At the HSE12s level, the (001) surface of LaFeSi2 in Cmcm (4.0 Å film) (remark: doubtful: it includes the strain energy of another functional's geometry) shows an E_surf of 0.6 J/m^2.
At the HSEsol level, Ti3W3Al2 in R32, #155 shows a D(E) averaged from about 0.2 eV below to about 0.2 eV above EF of 0.688 states/eV per atom.
At the optB88-vdW level, Zn-site Al in LaPt2ZnSi in P4/nmm, #129 (Al doping level: 12.5%) shows a D(E) averaged from about 0.4 eV below to about 0.4 eV above EF of 0.675 states/eV per atom.
According to r2SCAN+SOC, Ba-site Na in BaP10 in Cmc21, #36 (1 of 6 replaced) has a calculated widest band gap in the vicinity of the Fermi level of 1.443 eV and a calculated HOMO-LUMO gap of 0.000 eV.